An O monovacancy adjacent to a H interstitial defect in hexagonal La2O3 in P-3m1, no. 164 (charge -2, spin 3/2, on the O site with 4 La at a mean 2.39 Å, about C3v symmetry, nucleus: La with 1 H at 2.33 Å and 6 O at 2.37 to 2.90 Å, 3.78 Å from the atom with the most spin, mean of 3 alike) was studied in DD-PBE0 on HSE06 geometries (remark: hardly checked against measurements for such a metal; the ground state is unsure; the orbital term is left out, and may be large; the isotropic part lacks core polarization), where its isotropic hyperfine constant a_iso of ¹³⁹La equals 69.6 MHz and its anisotropic HF constant b of ¹³⁹La (defined by A∥ = a + 2b) equals 5.87 MHz.